DFT results

beta-trisilicon tetranitride (P6₃/m), In_Si, net charge -3, off-centre In in the optimised geometry, akin to an interstitial with an adjacent vacancy by HSE06 (partly with r2SCAN force constants) + T-matrix (remark: not checked against measurements; the defect's scattering is probably a little low; a charged defect's resonance can depend on the cell's size; this method makes the pure crystal's conductivity far too high) → lowest phonon scattering resonance frequency (sharp or broad) from phase-shift analysis 2.7 THz
Si–N bond cleavage in SiF₃-N(SiH₃)₂ (silicon nitride cluster model) via acid hydrolysis with aqueous H₃O⁺, 2 additional explicit water molecules, 1 M etchant, associative mechanism by ωB97M-V/C-PCM//B3LYP-D4 (remark: this method missed its lab check; ωB97M-V's Si-N barriers are far below those from measured etch rates) → effective activation Gibbs energy at 25 °C (maximum rise above the lowest preceding minimum, reactants included) 82.4 kJ/mol, base-10 logarithm of the per-bond Eyring rate in s⁻¹ at 25 °C and an etchant concentration of 1 mol L⁻¹ -1.6
amorphous InGaZnO₄ surface with 6.9 OH groups per nm², band of the C-C stretch of CH3 bonded to C (mixed with the rock of CH3 bonded to C; skeletal bend at C bonded to three C and N; the highest in wavenumber of 4 such; 2 modes per cell) at the reacting site before the step O-SiH2(NHtBu)* + H2O → O-SiH2(OH)* + tBuNH2 (earlier: SiH2(NHtBu)2 binds at O-H and loses NHtBu as tBuNH2), 1.2 nm² supercell by PBEsol (remark: not checked against measurements; one small patch, and a learned potential made the glass) → infrared intensity I⊥ (per cell, field perpendicular to the surface plane) 3.0 km/mol
gaseous CoCl2(thf)⁻, triplet, in loosely held pieces, anion of: dichloro(tetrahydrofuran)cobalt by ωB97X-D3(BJ) → distance between the closest pair of cobalt and chlorine atoms 2.176 Å, cobalt–oxygen distance 4.788 Å
Sb2Te3, recoiling Sb atom, tetradymite structure, bonded to 6 Te, 140-atom cell at 0 K, at r2SCAN+rVV10's lattice, kicked along [-0.84 1 -0.16 -0.28], 14° from pointing at a bonded neighbour, on a line that passes 0.8 Å from the Te atom 3.1 Å ahead, one trajectory after a recoil of 10.9 eV by r2SCAN molecular dynamics → distance of the primary knock-on atom (PKA) from its initial position at 7.9 fs 0.33 Å, distance of the primary knock-on atom (PKA) from its initial position at 10.64 fs 0.44 Å, distance of the primary knock-on atom (PKA) from its initial position at 16.19 fs 0.66 Å, distance of the primary knock-on atom (PKA) from its initial position at 25.08 fs 0.99 Å, distance of the primary knock-on atom (PKA) from its initial position at 36.42 fs 1.30 Å, distance of the primary knock-on atom (PKA) from its initial position at 53.99 fs 1.48 Å
the reaction TaBr5* → TaBr4* + Br* on Al-terminated Al3Ta(110) precovered with 17.2 Al per nm², 1.4 nm² cell by r2SCAN+rVV10//rev-vdW-DF2 (remark: the same calculation in rev-vdW-DF2 missed its lab check on clean surfaces' barriers; the saddle has no imaginary mode on a rigid slab; the top lies below the separated reactants or products) → energy barrier for the surface reaction from the adsorbed initial state -0.04 eV, transition-state energy relative to the gas-phase reactant -1.23 eV, transition-state destabilisation relative to the clean surface, both energies referenced to the gas (positive = less stable) 1.17 eV
MoO₂(acac)2 on O-precovered Mo(321) (7.8 O per nm²), 1.67 nm² cell, acac: acetylacetonate by r2SCAN+rVV10//rev-vdW-DF2 (remark: the same calculation in rev-vdW-DF2 missed its lab check on clean surfaces) → surface binding energy of the adsorbate, Eb (negative if bound) -4.34 eV
perovskite SrZrO3 with 2 Er for Zr and 1 O vacancy in 8 formula units, lowest arrangement found, stress-free, space group Pm by r2SCAN+rVV10 (remark: not checked against measurements) → maximum deviation of oxygen from its ideal crystallographic position 0.69 Å